Task: estimate the PBE+D3(BJ) result for AlB3N4 [Pmm2].
Answer: lattice constant a 2.640 Å, lattice constant b 6.383 Å, lattice constant c 4.706 Å, density 2.417 g/cm³, mean distance to the nearest neighbour 1.500 Å and shortest distance from N to its first shell of neighbours 1.367 Å

Q: What does DFT-PBE give for MoSi2-type OsAl2 (-0.8% equibiaxial strain in (001))?
A: The lattice constant a is 3.158 Å, the lattice constant c is 8.382 Å, the density is 9.699 g/cm³, the mean distance to the nearest neighbour is 2.611 Å, the shortest distance from Os to its first shell of neighbours is 2.611 Å and the longest distance from Os to its first shell of neighbours is 3.158 Å.
In the lab, unstrained OsAl2 (MoSi2 type, I4/mmm) shows a = 3.162, c = 8.302 Å.

Q: What does DFT-PBEsol give for CaTiSiO5 [C2/c] (+4.5% biaxial strain in the (100) plane)?
A: The lattice constant a is 6.535 Å, the lattice constant b is 9.093 Å, the lattice constant c is 7.369 Å, the density is 3.290 g/cm³, the mean distance to the nearest neighbour is 1.818 Å and the shortest distance from O to its first shell of neighbours is 1.660 Å.
Experimentally, unstrained CaTiSiO5 (titanite, C2/c) has a density of 3.53 g/cm³ (calculated from X-ray cell).

Task: estimate the DFT-PBE result for monoclinic PdNiGe2 [P2_1/m] (+0.5% equibiaxial strain in (001)).
Answer: lattice constant a 5.634 Å, lattice constant b 3.575 Å, lattice constant c 6.062 Å, density 8.442 g/cm³, mean distance to the nearest neighbour 2.423 Å and shortest distance from Ni to its first shell of neighbours 2.360 Å

Task: estimate the DFT (r2SCAN) result for TiMo [Cmmm].
Answer: lattice constant a 3.180 Å, lattice constant b 4.666 Å, lattice constant c 4.274 Å, density 7.532 g/cm³, mean distance to the nearest neighbour 2.663 Å and shortest distance from Mo to another atom 2.663 Å

Q: What does DFT (LDA) give for monoclinic Fe7Ni [C2/m] (+1% equibiaxial strain in (001))?
A: The lattice constant a is 9.202 Å, the lattice constant b is 7.876 Å, the lattice constant c is 2.364 Å, the density is 8.854 g/cm³, the mean distance to the nearest neighbour is 2.364 Å and the shortest distance from Ni to its first shell of neighbours is 2.364 Å.

Q: What does DFT-PBEsol give for VCrB7C [Pm]?
A: The lattice constant a is 4.724 Å, the lattice constant b is 2.821 Å, the lattice constant c is 5.458 Å, the density is 4.353 g/cm³, the mean distance to the nearest neighbour is 1.790 Å and the β of the conventional cell is 90.58 °.

Q: What does DFT-PBEsol give for GeSc2Te4 [I-4m2] (+2.4% biaxial strain in the (001) plane)?
A: The lattice constant a is 5.972 Å, the lattice constant c is 11.48 Å, the density is 5.460 g/cm³, the mean distance to the nearest neighbour is 2.867 Å, the shortest distance from Sc to its first shell of neighbours is 2.834 Å and the longest distance from Sc to its first shell of neighbours is 2.986 Å.

Q: What does DFT-PBEsol give for tetragonal Pb2HfTaO6 [P4/mmm]?
A: The lattice constant a is 4.079 Å, the lattice constant c is 8.144 Å, the density is 10.66 g/cm³ and the mean distance to the nearest neighbour is 2.188 Å.

Task: estimate the DFT (r2SCAN) result for Ge3Si5 [Amm2] (+4.5% biaxial strain in the (001) plane).
Answer: lattice constant a 4.081 Å, lattice constant b 8.153 Å, lattice constant c 10.66 Å, density 3.356 g/cm³, mean distance to the nearest neighbour 2.422 Å and shortest distance from Ge to its first shell of neighbours 2.434 Å

Task: estimate the DFT-PBE result for orthorhombic ReB4 [Immm] (+0.75% equibiaxial strain in (010)).
Answer: lattice constant a 3.017 Å, lattice constant b 4.926 Å, lattice constant c 5.725 Å, density 8.959 g/cm³, mean distance to the nearest neighbour 1.859 Å and shortest distance from Re to its first shell of neighbours 2.194 Å

Q: What does DFT (r2SCAN) give for monoclinic AsB3O6 [C2]?
A: The lattice constant a is 6.993 Å, the lattice constant b is 5.069 Å, the lattice constant c is 6.280 Å, the density is 3.151 g/cm³, the mean distance to the nearest neighbour is 1.409 Å and the β of the conventional cell is 105.7 °.

Q: What does DFT-PBE give for hexagonal Ti4AlN3 [P6_3/mmc]?
A: The lattice constant a is 2.995 Å, the lattice constant c is 23.46 Å, the density is 4.745 g/cm³, the mean distance to the nearest neighbour is 2.186 Å, the shortest distance from Al to its first shell of neighbours is 2.835 Å and the longest distance from Al to its first shell of neighbours is 2.995 Å.
As measured, Ti4AlN3 (P63/mmc) has a = 2.99, c = 23.37 Å and a density of 4.7 g/cm³ (413 MAX phase).

Q: What does DFT-PBEsol give for tetragonal Hf4NbN5 [I4/mmm] (+4.5% equibiaxial strain in (001))?
A: The lattice constant a is 3.302 Å, the lattice constant c is 22.06 Å, the density is 12.11 g/cm³, the mean distance to the nearest neighbour is 2.189 Å, the shortest distance from N to its first shell of neighbours is 2.149 Å and the longest distance from N to its first shell of neighbours is 2.336 Å.

Task: estimate the PBE+U result for NaNiSnO4 [Pmc21].
Answer: lattice constant a 3.048 Å, lattice constant b 5.726 Å and lattice constant c 10.34 Å

Task: estimate the PBE+D3(BJ) result for hexagonal SbVSe4 [P-6m2] (-0.5% [11-20] uniaxial strain).
Answer: lattice constant a 3.464 Å, lattice constant c 12.87 Å, density 6.086 g/cm³, mean distance to the nearest neighbour 2.651 Å, shortest distance from Sb to its first shell of neighbours 2.774 Å and longest distance from Sb to its first shell of neighbours 2.776 Å